## Cs3CaIn2Br9 (P-3m1)
r²SCAN+rVV10 results
occupied Br 4p band centre relative to E<sub>F</sub>: -3.71 eV

## monoclinic Rb<sub>2</sub>In<sub>2</sub>As<sub>3</sub> (C2/m)
r²SCAN+rVV10 results
occupied As 4s band centre relative to E<sub>F</sub>: -10.96 eV
As 4p orbital occupancy per atom: 3.9
occupied As 4p band centre relative to E<sub>F</sub>: -2.94 eV

## orthorhombic SmRu<sub>2</sub>CP (Cmcm)
r²SCAN results
occupied P 3p band centre relative to E<sub>F</sub>: -5.01 eV

## Rb2MgU2S6 (C2/m)
r²SCAN+rVV10 results
occupied S 3p band centre relative to E<sub>F</sub>: -3.20 eV

## monoclinic La<sub>6</sub>Sb<sub>5</sub>Te (C2/m)
r²SCAN+rVV10 results
occupied Sb 5p band centre relative to E<sub>F</sub>: -2.17 eV
Te 5s orbital occupancy per atom: 1.6
occupied Te 5s band centre relative to E<sub>F</sub>: -11.82 eV
Te 5p orbital occupancy per atom: 4.5
occupied Te 5p band centre relative to E<sub>F</sub>: -3.58 eV

## monoclinic ordered PuI<sub>0.5</sub>Br<sub>1.5</sub> (C2/m)
r²SCAN+rVV10 results
occupied Br 4p band centre relative to E<sub>F</sub>: -4.90 eV

## monoclinic CsCuUTe<sub>4</sub> (P2<sub>1</sub>/m)
r²SCAN+rVV10 results
occupied U 5f band centre relative to E<sub>F</sub>: -0.78 eV
Te 5s orbital occupancy per atom: 1.8
occupied Te 5s band centre relative to E<sub>F</sub>: -10.81 eV
Te 5p orbital occupancy per atom: 4.4
occupied Te 5p band centre relative to E<sub>F</sub>: -2.30 eV

## tetragonal UCoAs<sub>2</sub> (P4/nmm)
r²SCAN results
occupied As 4s band centre relative to E<sub>F</sub>: -11.29 eV
As 4p orbital occupancy per atom: 3.4
occupied As 4p band centre relative to E<sub>F</sub>: -3.59 eV

## hexagonal Sc<sub>4</sub>SnC<sub>2</sub>Sb (P-6m2)
r²SCAN results
occupied C 2p band centre relative to E<sub>F</sub>: -2.21 eV
Sb 5s orbital occupancy per atom: 1.7
occupied Sb 5s band centre relative to E<sub>F</sub>: -9.69 eV
Sb 5p orbital occupancy per atom: 3.6
occupied Sb 5p band centre relative to E<sub>F</sub>: -3.20 eV

## hexagonal Hf<sub>2</sub>TaInC<sub>2</sub> (P6<sub>3</sub>/mmc)
r²SCAN results
occupied In 5p band centre relative to E<sub>F</sub>: -2.88 eV
C 2p orbital occupancy per atom: 3.3
occupied C 2p band centre relative to E<sub>F</sub>: -4.37 eV

## tetragonal La<sub>8</sub>SiAs<sub>5</sub> (I-4)
r²SCAN+rVV10 results
occupied As 4s band centre relative to E<sub>F</sub>: -10.60 eV
As 4p orbital occupancy per atom: 3.7
occupied As 4p band centre relative to E<sub>F</sub>: -2.73 eV

## tetragonal Y<sub>5</sub>SnS<sub>4</sub> (I4/m)
r²SCAN results
occupied S 3p band centre relative to E<sub>F</sub>: -5.32 eV